Calculations on Hf_Pd (site 1 of 3) in PdSe (P4_2/m, no. 84) (1 out of 16) with r2SCAN yield a unit cell dimension a of 6.815 Å, a cell length c of 6.983 Å, a ⟨dNN⟩ (dopant site, 4-fold coordination) of 2.662 Å and a volume change per atom of 1.104 %.
With PBEsol, we obtain for the (10-10) surface of Ga3NiRh2Zr3 (P-62m, no. 189) (18.5 Å thick film) a γ_surf of 2.19 J m-2.
With HSE06+D3(BJ), we obtain for Bi_Mo in 3R-MoS2 (1 out of 12) a theoretical E_LUMO − E_HOMO of 0.161 eV, a total spin magnetic moment of the cell of 1 Bohr magnetons and a maximum site-projected spin moment of 0.283 Bohr magnetons.
With HSE06, we obtain for Pb_Ag (next to 8 Ag, 2 Al and 2 In) in ordered Ag3In0.5Al0.5 (P4/mmm, no. 123) (1 out of 24) a substitution energy of 0.70 eV.
Calculations on GaCu2Ti3 (P4/mmm, no. 123) with PET-MAD-S 1.6 (machine-learned potential) yield an elastic constant C44 of 86.74 GPa, a ν_VRH of 0.293, a polycrystalline longitudinal sound velocity of 5.488 km s⁻¹, a polycrystalline transverse sound velocity of 2.967 km s⁻¹ and a θD^el of 405.0 K.
With PBEsol, we obtain for the (110) surface of MgPtPdGe (F-43m) (8.8 Å film) a density of states N(E) averaged over approximately EF ± 0.2 eV of 0.481 states/eV per atom.
With r2SCAN+SOC, we obtain for Cu_Pd (site 2 of 3) in AgPd4La2Si3 (P-4m2, no. 115) (1 out of 16) a density of states N(E) averaged over approximately EF ± 0.4 eV of 0.518 states/eV per atom.
With r2SCAN+rVV10, we obtain for Al5Ni2Nb (I4/mmm, no. 139) (remark: doubtful: it includes the strain energy of another functional's geometry) an enthalpy of formation of -0.55 eV/atom.
With MACE-MPA-0 (machine-learned potential), we obtain for Hf_Sr in Al4SrO7 (C2/c, no. 15) (1 out of 4) a substitution energy of 2.67 eV.
With PBEsol, we obtain for Ti2Ni2AlBi (I-42d) a unit cell dimension a of 5.842 Å, a cell length c of 11.67 Å, a density of 7.492 g/cm³, a mean nearest-neighbour distance of 2.452 Å and a separation of the closest pair of atoms of 2.414 Å.
Calculations on the (111) surface of GaPu3 (Pm-3m, no. 221) (5.1 Å thick film) with LDA (remark: not the ground state) yield a net magnetization of 4.15 μ_B/atom.
With r2SCAN, we obtain for the (10-10) surface of Ti4Ru (R-3m) (6.4 Å film) a density of states N(E) averaged over approximately EF ± 0.2 eV of 1.355 states/eV per atom.